Computed values

a (110)-oriented LaPSe surface (Pnma, #62) (film 10.3 angstroms in thickness) was studied in r²SCAN, where its surface energy equals 0.70 J/m2.

PdMg7C4 (Fd-3m, #227) (long dopant–dopant distance) was studied in HSE06, where its theoretical widest gap near the Fermi level equals 0.275 eV and its theoretical gap between filled and empty levels equals 0.000 eV.

A neutral Si-on-Sn antisite in SnGeSi4 (P-3m1) (36-atom cell, from the pure elements) was studied in rev-vdW-DF2 (remark: doubtful: it includes the strain energy of another functional's geometry), where its formation energy equals -0.76 eV.

A neutral interstitial H atom in CuPt7Ca2P3 (I-4m2, #119) (26-atom supercell, referenced to the pure elements) was studied in HSE06 (remark: doubtful: it includes the strain energy of another functional's geometry), where its formation energy equals 0.64 eV.

CuPd3Mg4 (C2/m, #12) was studied in HSE06, where its density of states within about 0.4 eV of the Fermi level equals 0.303 states/eV per atom.

Ni2Co3V (C2/m, #12) was studied in r²SCAN (remark: doubtful), where its density equals 8.688 g/cm³, its mean distance to the nearest neighbour equals 2.437 Å, its lattice constant a equals 8.127 Å, its lattice constant b equals 3.381 Å, its lattice constant c equals 5.111 Å and its β of the conventional cell equals 110.0 °.

Within PET-OMat-S+D3(BJ) (machine-learned potential), a neutral interstitial H atom in Sn2Ge2SSe7 (Pm, #6) (24-atom supercell, referenced to the pure elements) is found to have a formation energy of -0.09 eV.

A substitutional Cu impurity at the Au site in AuPd4Ba2Ge3 (P-4m2, #115) (site fraction 1/4) was studied in optPBE-vdW, where its density of states within about 0.4 eV of the Fermi level equals 0.534 states/eV per atom.